Computed values

RbLiAg2Te2 (P-3m1); PBEsol (remark: without LO-TO splitting); highest phonon wavenumber at q = 0 (without LO–TO splitting) 231 cm^-1
zinc-blende magnesium selenide (F-43m), -0.75% biaxial strain in the (110) plane; PBEsol (remark: without LO-TO splitting); highest phonon wavenumber at q = 0 (without LO–TO splitting) 275 cm^-1